Calculated properties

[SevenNet-l3i5 (machine-learned potential)] La2O2Te (space group I4/mmm), (101) surface, 11.8 Å film: surface energy = 0.65 J/m²
[MEAM (force field)] CaMg2 (space group P63/mmc), (10-10) surface, 5.4 Å film: surface energy = 0.67 J/m²
[PBEsol] B11 ZrAg (space group P4/nmm), (001) surface, 19.6 Å film: surface energy = 2.50 J/m²
[PET-MAD-S 1.6 (machine-learned potential)] InGa3Sb4 (space group R3m), (11-20) surface, 4.5 Å film: surface energy = 0.44 J/m²
[PBE] CaNi2Ge2 (space group I4/mmm, tetragonal), (100) facet, 4.0 Å film (remark: doubtful: it includes the strain energy of another functional's geometry): surface energy = 1.24 J/m²
[PBEsol] monoclinic CoAs2, (001) facet, 8.0 Å film: surface energy = 1.17 J/m²
[LDA] rutile GeO2, (001) facet, 4.3 Å film: surface energy = 2.73 J/m²
[PBEsol] TiNbCN (space group R3m), (11-20) surface, 4.6 Å film: surface energy = 3.27 J/m²
[PET-OMat-S (machine-learned potential)] Ta2NbC3 (space group I4/mmm), (110) surface, 8.9 Å film: surface energy = 1.17 J/m²
[PBE] β-PtI2, (010) facet, 12.8 Å film (remark: doubtful: it includes the strain energy of another functional's geometry): surface energy = 0.37 J/m²
[PET-OMat-S (machine-learned potential)] GeSi2C2Sn (space group P3m1, trigonal), (11-20) facet, 7.1 Å film: surface energy = 0.85 J/m²
[PBE] HfTi2Fe (space group P4/mmm, tetragonal), (110) facet, 8.4 Å film (remark: doubtful: it includes the strain energy of another functional's geometry): surface energy = 1.70 J/m²